DFT (r2SCAN) run on Hf3GeSi5 [Cmcm] finished: smallest principal value of the plasma frequency tensor = 2.44 eV, largest principal value of the plasma frequency tensor = 4.16 eV, plasma frequency for light polarized along a = 3.64 eV, b-axis plasma energy ħω_p = 2.44 eV, plasma energy along the c direction = 4.16 eV, RMS Fermi velocity v_F,rms = 5.94 10⁵ m/s